Computed values

With DFT (r2SCAN), we obtain for Sc2ZrNi3Al3 (space group Amm2) an electrons per atom (filled shells, Sc 3d) of 1.9, a band centre from the Fermi level (filled shells, Sc 3d) of -1.92 eV, an electrons per atom (filled shells, Zr 4d) of 3.2, a band centre from the Fermi level (filled shells, Zr 4d) of -2.25 eV, an electrons per atom (filled shells, Ni 3d) of 8.9 and a band centre from the Fermi level (filled shells, Ni 3d) of -2.14 eV.
Calculations on tetragonal Y2ScSb2 (space group P4/mbm) with r²SCAN+rVV10 yield an electrons per atom (filled shells, Y 4d) of 2.2, a band centre from the Fermi level (filled shells, Y 4d) of -2.29 eV, an electrons per atom (filled shells, Sc 3d) of 1.7, a band centre from the Fermi level (filled shells, Sc 3d) of -1.49 eV, an electrons per atom (filled shells, Sb 5s) of 1.5 and a band centre from the Fermi level (filled shells, Sb 5s) of -9.93 eV.
With DFT (r2SCAN), we obtain for trigonal BaAl2Si2O8 (space group P-3m1) an electrons per atom (filled shells, Ba 5p) of 6.0, a band centre from the valence band top (filled shells, Ba 5p) of -10.87 eV, an electrons per atom (filled shells, Al 3p) of 0.7, a band centre from the valence band top (filled shells, Al 3p) of -3.46 eV, an electrons per atom (filled shells, Si 3p) of 0.9 and a band centre from the valence band top (filled shells, Si 3p) of -3.89 eV.
With DFT (r2SCAN), we obtain for trigonal Ca3Ag2Ge (space group P-3m1) an electrons per atom (filled shells, Ag 4d) of 9.9, a band centre from the Fermi level (filled shells, Ag 4d) of -5.05 eV, an electrons per atom (filled shells, Ge 4s) of 1.7, a band centre from the Fermi level (filled shells, Ge 4s) of -8.03 eV, an electrons per atom (filled shells, Ge 4p) of 4.1 and a band centre from the Fermi level (filled shells, Ge 4p) of -1.61 eV.
With DFT (r2SCAN), we obtain for cubic LiGdRhSb (space group F-43m) an electrons per atom (filled shells, Gd 5d) of 2.5, a band centre from the valence band top (filled shells, Gd 5d) of -2.26 eV, an electrons per atom (filled shells, Gd 4f) of 7.1, a band centre from the valence band top (filled shells, Gd 4f) of -4.87 eV, an electrons per atom (filled shells, Rh 4d) of 8.5 and a band centre from the valence band top (filled shells, Rh 4d) of -2.13 eV.
Calculations on Mn3CrO8 (space group R-3m) with r²SCAN+U+rVV10 yield an electrons per atom (filled shells, Mn 3d) of 4.8, a band centre from the valence band top (filled shells, Mn 3d) of -4.18 eV, an electrons per atom (filled shells, Cr 3d) of 3.9, a band centre from the valence band top (filled shells, Cr 3d) of -3.09 eV, an electrons per atom (filled shells, O 2p) of 4.8 and a band centre from the valence band top (filled shells, O 2p) of -3.20 eV.
Calculations on stannite Ag2CdSnSe4 with r²SCAN+rVV10 yield an electrons per atom (filled shells, Ag 4d) of 9.8, a band centre from the valence band top (filled shells, Ag 4d) of -3.37 eV, an electrons per atom (filled shells, Cd 4d) of 10, a band centre from the valence band top (filled shells, Cd 4d) of -8.57 eV, an electrons per atom (filled shells, Sn 5s) of 1.3 and a band centre from the valence band top (filled shells, Sn 5s) of -8.44 eV.
With DFT (r2SCAN), we obtain for hexagonal Nd3WO6(BO3) (space group P63) an electrons per atom (filled shells, Nd 5d) of 1.1, a band centre from the valence band top (filled shells, Nd 5d) of -2.53 eV, an electrons per atom (filled shells, W 5d) of 3.0, a band centre from the valence band top (filled shells, W 5d) of -3.97 eV, an electrons per atom (filled shells, B 2p) of 1.0 and a band centre from the valence band top (filled shells, B 2p) of -4.14 eV.
Calculations on tetragonal WMnRh2 (space group I4/mmm) with DFT (r2SCAN) yield an electrons per atom (filled shells, W 5d) of 4.9, a band centre from the Fermi level (filled shells, W 5d) of -3.10 eV, an electrons per atom (filled shells, Mn 3d) of 5.6, a band centre from the Fermi level (filled shells, Mn 3d) of -2.79 eV, an electrons per atom (filled shells, Rh 4d) of 8.3 and a band centre from the Fermi level (filled shells, Rh 4d) of -3.25 eV.
Calculations on trigonal BaMnAsO6 (space group P312) with r²SCAN+U yield an electrons per atom (filled shells, As 4p) of 1.1, a band centre from the Fermi level (filled shells, As 4p) of -5.12 eV, an electrons per atom (filled shells, O 2p) of 4.9 and a band centre from the Fermi level (filled shells, O 2p) of -2.44 eV.
With DFT (r2SCAN), we obtain for tetragonal Ti2TaPt (space group P42/mmc) an electrons per atom (filled shells, Ti 3d) of 2.9, a band centre from the Fermi level (filled shells, Ti 3d) of -1.45 eV, an electrons per atom (filled shells, Ta 5d) of 4.1, a band centre from the Fermi level (filled shells, Ta 5d) of -2.25 eV, an electrons per atom (filled shells, Pt 5d) of 8.8 and a band centre from the Fermi level (filled shells, Pt 5d) of -4.30 eV.
With DFT (r2SCAN), we obtain for tetragonal HfMn4Pt15 (space group P4/mmm) an electrons per atom (filled shells, Hf 5d) of 2.9, a band centre from the Fermi level (filled shells, Hf 5d) of -3.91 eV, an electrons per atom (filled shells, Mn 3d) of 5.5, a band centre from the Fermi level (filled shells, Mn 3d) of -2.85 eV, an electrons per atom (filled shells, Pt 5d) of 9.0 and a band centre from the Fermi level (filled shells, Pt 5d) of -3.48 eV.
Calculations on rhombohedral Mg2Co3CrS8 (space group R-3m) with DFT (r2SCAN) yield an electrons per atom (filled shells, Co 3d) of 7.6, a band centre from the valence band top (filled shells, Co 3d) of -1.41 eV, an electrons per atom (filled shells, Cr 3d) of 4.7, a band centre from the valence band top (filled shells, Cr 3d) of -1.89 eV, an electrons per atom (filled shells, S 3p) of 4.8 and a band centre from the valence band top (filled shells, S 3p) of -3.09 eV.
Calculations on CsCoIO6 (space group P312) with DFT (r2SCAN) yield an electrons per atom (filled shells, O 2p) of 4.9 and a band centre from the valence band top (filled shells, O 2p) of -2.95 eV.
Calculations on tetragonal V3Co4Ga (space group P4/mmm) with DFT (r2SCAN) yield an electrons per atom (filled shells, Ga 4p) of 2.8 and a band centre from the Fermi level (filled shells, Ga 4p) of -3.84 eV.
With DFT (r2SCAN), we obtain for orthorhombic SrCo2AsN (space group Cmcm) an electrons per atom (filled shells, N 2p) of 4.4 and a band centre from the Fermi level (filled shells, N 2p) of -4.43 eV.
Calculations on cubic ZrTaNbIr (space group F-43m) with DFT (r2SCAN) yield an electrons per atom (filled shells, Ir 5d) of 7.8 and a band centre from the Fermi level (filled shells, Ir 5d) of -3.43 eV.
With DFT (r2SCAN), we obtain for tetragonal Y4AuZn3 (space group P4/mmm) an electrons per atom (filled shells, Y 4d) of 2.4, a band centre from the Fermi level (filled shells, Y 4d) of -1.92 eV, an electrons per atom (filled shells, Au 5d) of 9.6, a band centre from the Fermi level (filled shells, Au 5d) of -5.13 eV, an electrons per atom (filled shells, Zn 3d) of 9.9 and a band centre from the Fermi level (filled shells, Zn 3d) of -7.20 eV.
Calculations on triclinic C14H13AgF6N5P (space group P-1) with r²SCAN+rVV10 yield an electrons per atom (filled shells, N 2p) of 3.4, a band centre from the valence band top (filled shells, N 2p) of -4.30 eV, an electrons per atom (filled shells, H 1s) of 0.7, a band centre from the valence band top (filled shells, H 1s) of -6.14 eV, an electrons per atom (filled shells, F 2p) of 5.6 and a band centre from the valence band top (filled shells, F 2p) of -5.15 eV.
Calculations on RbHg2F8 (space group C2/m) with r²SCAN+rVV10 yield an electrons per atom (filled shells, Rb 4p) of 6.0, a band centre from the Fermi level (filled shells, Rb 4p) of -7.68 eV, an electrons per atom (filled shells, Hg 5d) of 9.3, a band centre from the Fermi level (filled shells, Hg 5d) of -6.46 eV, an electrons per atom (filled shells, F 2p) of 5.6 and a band centre from the Fermi level (filled shells, F 2p) of -2.92 eV.
Calculations on triclinic C9H6DyN3O7 (space group P-1) with r²SCAN+rVV10 yield an electrons per atom (filled shells, Dy 5d) of 1.2, a band centre from the valence band top (filled shells, Dy 5d) of -4.37 eV, an electrons per atom (filled shells, C 2p) of 2.2, a band centre from the valence band top (filled shells, C 2p) of -5.71 eV, an electrons per atom (filled shells, O 2p) of 4.7 and a band centre from the valence band top (filled shells, O 2p) of -3.84 eV.
Calculations on cubic LaMgAgAu (space group F-43m) with DFT (r2SCAN) yield an electrons per atom (filled shells, La 5d) of 2.8, a band centre from the Fermi level (filled shells, La 5d) of -2.20 eV, an electrons per atom (filled shells, La 4f) of 0.2, a band centre from the Fermi level (filled shells, La 4f) of -2.48 eV, an electrons per atom (filled shells, Ag 4d) of 9.8 and a band centre from the Fermi level (filled shells, Ag 4d) of -5.09 eV.
With DFT (r2SCAN), we obtain for monoclinic Sr2V2O4(SeO3)3 (space group P21/c) an electrons per atom (filled shells, V 3d) of 2.9, a band centre from the valence band top (filled shells, V 3d) of -3.05 eV, an electrons per atom (filled shells, Se 4p) of 2.1, a band centre from the valence band top (filled shells, Se 4p) of -4.67 eV, an electrons per atom (filled shells, O 2p) of 4.9 and a band centre from the valence band top (filled shells, O 2p) of -2.39 eV.
Calculations on CsCl-type CoSi with DFT (r2SCAN) yield an electrons per atom (filled shells, Co 3d) of 8.0, a band centre from the Fermi level (filled shells, Co 3d) of -3.46 eV, an electrons per atom (filled shells, Si 3p) of 2.9 and a band centre from the Fermi level (filled shells, Si 3p) of -6.49 eV.